Computed values

transition-state theory on rev-vdW-DF2//r2SCAN+rVV10 run on non-crystalline SiO₂ with 4.1 surface OH groups per square nanometer, reaction O-H* + HfCp2Me2 → O-Hf(C5H5)2Me* + CH4 (HfCp2Me2 = bis(cyclopentadienyl)dimethylhafnium) at a full inhibitor layer of (dimethylamino)trimethylsilane (bound by SiMe3(NMe2) + H* → SiC3H9* + C2H7N; 2.8 per nm²), surface cell area 1.45 nm², p = 10 Pa (remark: not checked against measurements; an upper limit; from a constrained structure, not a true saddle; one patch of a glass that a learned potential made; the slab has a lower form; the true top may be higher; with estimated vibrations) finished: E_a(from adsorbed state, 250 °C) in the Arrhenius rate law = 2.68 eV, log10 of the first-order rate constant for reaction of the adsorbed species, in s⁻¹, at 250 °C = -13.8, log10 of the reactive sticking probability at 250 °C = -27.9
transition-state theory on r2SCAN+rVV10 run on O-precovered Ru(0001) (θ = 0.25 ML, hcp hollows, 2×2 structure), reaction Hf(NEtMe)4 → C12H31HfN4* + H* (by C-H scission, on the surface's metal atoms; Hf(NEtMe)4 = tetrakis(ethylmethylamido)hafnium), surface cell area 1.01 nm², p = 10 Pa (remark: this method missed its lab check on sticking probabilities; crowded by its periodic images; with estimated vibrations) finished: E_a(from adsorbed state, 250 °C) in the Arrhenius rate law = 0.21 eV, log10 of the prefactor of the reaction from the adsorbed state in s⁻¹ at 250 °C = 14.2, log10 of the first-order rate constant for reaction of the adsorbed species, in s⁻¹, at 250 °C = 12.1, base-10 logarithm of the reverse rate coefficient in s⁻¹ at 250 °C = 12.7, log10 of the reactive sticking probability at 250 °C = 0.0
transition-state theory on optB88-vdW//r2SCAN+rVV10 run on bare W(110), reaction W(CO)6 → W(CO)5* + CO*, 1.13 nm² cell, gas at 10 Pa (remark: r2SCAN+rVV10 missed its lab check on sticking probabilities; a lower path may exist; other bonds change too; the adsorbed molecule has a nearly broken bond) finished: E_a(from adsorbed state, 250 °C) in the Arrhenius rate law = 0.18 eV, log10 of the first-order rate constant for reaction of the adsorbed species, in s⁻¹, at 250 °C = 10.4
transition-state theory on HSE06-D3(BJ)//r2SCAN+rVV10 run on NH₂/NH-terminated amorphous Si₃N₄ (4.3 NH₂/nm², 4.3 NH/nm²), reaction N-H* + Mo(NMe2)4 → N-Mo(NMe2)3* + HNMe2 (Mo(NMe2)4 = tetrakis(dimethylamido)molybdenum) at a full inhibitor layer of acetylacetone (enol) (bound by Hacac + NH2* → C5H7O2* + NH3; 3.4 per nm²), less one molecule per cell,, surface cell area 1.16 nm², p = 10 Pa (remark: not checked against measurements; its edge-sharing tetrahedra may be unusually reactive; one patch of a glass that a learned potential made; the slab has a lower form; with estimated vibrations) finished: E_a(from adsorbed state, 250 °C) in the Arrhenius rate law = 3.51 eV, log10 of the first-order rate constant for reaction of the adsorbed species, in s⁻¹, at 250 °C = -20.8, log10 of the reactive sticking probability at 250 °C = -35.5
transition-state theory on optB88-vdW//r2SCAN+rVV10 run on non-crystalline Al₂O₃ with 7.2 surface OH groups per square nanometer, reaction C6H4N3* + H2 → benzotriazole + H* at a full inhibitor layer of benzotriazole (bound by benzotriazole + OH* → C6H4N3* + H2O; 3.6 per nm²), surface cell area 1.11 nm², p = 10 Pa (remark: r2SCAN+rVV10 missed its lab check on layers' densities and losses; includes a surface proton's move; one patch of a glass that a learned potential made; other bonds change too; the slab has a lower form) finished: E_a(from adsorbed state, 250 °C) in the Arrhenius rate law = 1.75 eV, log10 of the first-order rate constant for reaction of the adsorbed species, in s⁻¹, at 250 °C = -6.1
transition-state theory on optB88-vdW//r2SCAN+rVV10 run on clean copper (111) surface, reaction [C4H9S]* + Si2Cl6 → Cl* + [C4H9S]Si(SiCl3)Cl2 at a full inhibitor layer of butanethiol (bound by BuSH → C4H9S* + ½ H2; 6.1 per nm²), less one molecule per cell,, surface cell area 1.48 nm², p = 10 Pa (remark: not checked against measurements; with estimated vibrations) finished: E_a(from adsorbed state, 400 °C) in the Arrhenius rate law = 2.14 eV, log10 of the first-order rate constant for reaction of the adsorbed species, in s⁻¹, at 400 °C = -3.0, base-10 logarithm of the reverse rate coefficient in s⁻¹ at 400 °C = 0.8, log10 of the reactive sticking probability at 400 °C = -14.9
transition-state theory on HSE06-D3(BJ)//r2SCAN+rVV10 run on non-crystalline HfO₂ with 6.7 surface OH groups per square nanometer, reaction O-H* + SiMe3Cl → O-SiMe3* + HCl (SiMe3Cl = chlorotrimethylsilane), surface cell area 1.19 nm², p = 10 Pa (remark: r2SCAN+rVV10 missed its lab check on sticking probabilities; a lower path may exist; one patch of a glass that a learned potential made) finished: E_a(from adsorbed state, 250 °C) in the Arrhenius rate law = 0.98 eV, log10 of the first-order rate constant for reaction of the adsorbed species, in s⁻¹, at 250 °C = 2.6, log10 of the reactive sticking probability at 250 °C = -4.8